{"compound": "BaIn2O4", "space_group": "Pnma", "method": "r²SCAN", "vibrational free energy (50 K) [meV/atom]": 52, "vibrational free energy (100 K) [meV/atom]": 50, "vibrational free energy (200 K) [meV/atom]": 39, "vibrational free energy (298 K) [meV/atom]": 18, "vibrational free energy (600 K) [meV/atom]": -82, "vibrational free energy (1000 K) [meV/atom]": -273}
{"compound": "NiSiSe3", "space_group": "C2/m", "system": "at 600 K", "method": "r2SCAN+rVV10", "lattice thermal conductivity within one 100 nm grain (a) [W/(m K)]": 0.38, "lattice thermal conductivity within one 100 nm grain (b) [W/(m K)]": 9.5, "lattice thermal conductivity within one 100 nm grain (c) [W/(m K)]": 0.46}
{"compound": "KTe3O6F", "space_group": "R-3", "method": "r²SCAN", "theoretical least direct gap with spin-orbit coupling [eV]": 3.66}
{"compound": "Nb3Ga2", "space_group": "P4/mbm", "method": "r²SCAN", "resistivity at 300 K [μΩ cm]": 19.0}
{"compound": "BaMoF6", "space_group": "P-1", "method": "r2SCAN+U and HSE06", "highest polar longitudinal frequency [cm-1]": 638}
{"compound": "Mg2(BO3)F", "space_group": "Pnma", "method": "r²SCAN", "rms displacement along one axis (Mg, 0 K) [pm]": 5.0, "rms displacement along one axis (Mg, 300 K) [pm]": 7.5}
{"compound": "ordered ZnTe0.2Se0.8", "space_group": "I-4m2", "system": "electron carriers", "method": "HSE06 + spin-orbit coupling", "Seebeck coefficient at 300 K (doping 1e+18 per cm³) [μV/K]": -238, "Seebeck coefficient at 300 K (doping 1e+19 per cm³) [μV/K]": -84, "Seebeck coefficient at 300 K (doping 1e+20 per cm³) [μV/K]": -24}
{"compound": "CrAsTe", "space_group": "P213", "system": "at 300 K", "method": "r²SCAN", "frequency below which heat is carried in 100 nm grains (50%) [cm-1]": 69, "frequency below which heat is carried in 100 nm grains (90%) [cm-1]": 110}
{"compound": "La2CuN2F2", "space_group": "I4/mmm", "system": "at 600 K", "method": "r²SCAN", "frequency below which heat is carried in 100 nm grains (50%) [cm-1]": 87, "frequency below which heat is carried in 100 nm grains (90%) [cm-1]": 268}
{"compound": "AgCu2SnF8", "space_group": "C2/m", "method": "r²SCAN", "volume [Å³ per atom]": 14.1}
{"compound": "NiAs-type CrSb", "space_group": "P63/mmc", "method": "PBEsol", "plasma energy (carriers by spin, each) [eV]": 1.7, "states at Fermi level (carriers by spin, each) [per eV per atom]": 0.17, "electron phonon coupling lambda (carriers by spin, each)": 0.19, "transport electron phonon coupling (carriers by spin, each)": 0.22}
{"compound": "SrGa2Se4", "space_group": "Cccm", "method": "r2SCAN+rVV10", "remark": "without LO-TO splitting", "highest zone-center phonon frequency [cm⁻¹]": 294}
{"compound": "chalcopyrite BeGeP2", "method": "r2SCAN + spin-orbit coupling", "remark": "The undoped crystal's own electrons and holes change the coefficient by 10 μV/K or more up to 10¹⁸ per cm³ at 900 K, and the second set's often at heavier doping and lower temperature too. Those values hang on the gap, and on giving electrons and holes the same relaxation time. r2SCAN usually makes a gap too narrow. HSE06 gives these bands a gap of 1.58 eV", "undoped carriers of each sign (600 K) [per cm³]": 1e+15, "undoped carriers of each sign (900 K) [per cm³]": 8.1e+16}
{"compound": "Ga2Se3", "space_group": "I41md", "system": "at 600 K", "method": "r2SCAN+rVV10", "cubic forces at classical thermal displacements percent of harmonic": 26, "four phonon percent of heat carrying phonons scattering": 34, "tunnelling percent of conductivity": 11}
{"compound": "SrGaAlTe4", "space_group": "P4/nbm", "system": "holes", "method": "HSE06 + spin-orbit coupling", "Seebeck coefficient at 600 K (doping 1e+18 per cm³) [μV/K]": 585, "Seebeck coefficient at 600 K (doping 1e+19 per cm³) [μV/K]": 389, "Seebeck coefficient at 600 K (doping 1e+20 per cm³) [μV/K]": 207, "Seebeck coefficient at 600 K (doping 1e+21 per cm³) [μV/K]": 76}
{"compound": "Ba5V3O12F", "space_group": "P63/m", "method": "r²SCAN", "mean longitudinal polar phonon [meV]": 40}
{"compound": "LaBiAl2O6", "space_group": "Imm2", "method": "r²SCAN", "rms displacement at 298 K (La, a) [Å]": 0.071, "rms displacement at 298 K (La, b) [Å]": 0.068, "rms displacement at 298 K (La, c) [Å]": 0.072, "rms displacement at 298 K (Bi, a) [Å]": 0.093, "rms displacement at 298 K (Bi, b) [Å]": 0.067, "rms displacement at 298 K (Bi, c) [Å]": 0.070}
{"compound": "ZnGa2Te3S", "space_group": "P1", "method": "r²SCAN", "powder d [pm/V]": 64.3, "largest d with pump and harmonic polarised alike [pm/V]": 102, "Miller ratio [pm/V]": 0.165}
{"compound": "LaPd4In2", "space_group": "I4/mmm", "method": "r²SCAN", "superconducting gap [meV]": 0.020, "London penetration depth [nm]": 44, "coherence length [nm]": 5200, "Sommerfeld coefficient with phonon enhancement [mJ/(K² mol of formula units)]": 10, "states of both spins at Fermi level [per eV per atom]": 0.44, "plasma energy [eV]": 5.2}
{"compound": "Ca4Al6WO16", "space_group": "I-4", "method": "r²SCAN", "electronic permittivity": 2.63, "refractive index": 1.62, "birefringence": 0.002, "reflectance below the gap": 0.056, "electronic polarisability [Å³ per formula unit]": 34.0, "highest polar longitudinal frequency [cm-1]": 976}
{"compound": "Cu4Al", "space_group": "P213", "system": "at 600 K", "method": "r²SCAN", "remark": "metallic, and in good metals electrons carry most of the heat; by r2SCAN, their part is 43 W/(m K) at 300 K; the lattice part leaves out scattering by electrons, so may be too high", "lattice thermal conductivity [W/(m K)]": 1.1, "isotopically pure lattice thermal conductivity [W/(m K)]": 1.1, "lattice thermal conductivity in 100 nm grains [W/(m K)]": 1.0, "lattice thermal diffusivity [mm²/s]": 0.34, "isochoric heat capacity [MJ/(m³ K)]": 3.33, "heat capacity weighted anharmonic linewidth percent of frequency": 5.3}
{"compound": "PtS2", "space_group": "Fd-3m", "system": "at 300 K", "method": "r²SCAN", "frequency below which heat is carried (50%) [cm-1]": 50, "frequency below which heat is carried (90%) [cm-1]": 112}
{"compound": "TiCr5Ga2", "space_group": "P-4m2", "method": "r²SCAN", "rms displacement along one axis at 0 K (Ti) [Å]": 0.043, "rms displacement along one axis at 0 K (Cr) [Å]": 0.043, "rms displacement along one axis at 0 K (Ga) [Å]": 0.039}
{"compound": "beta-tridymite SiO2", "space_group": "P63/mmc", "system": "holes", "method": "r2SCAN + spin-orbit coupling", "highest power factor over relaxation time (300 K) [×10¹⁰ W/(m K² s)]": 37, "highest power factor over relaxation time (600 K) [×10¹⁰ W/(m K² s)]": 57, "highest power factor over relaxation time (900 K) [×10¹⁰ W/(m K² s)]": 65}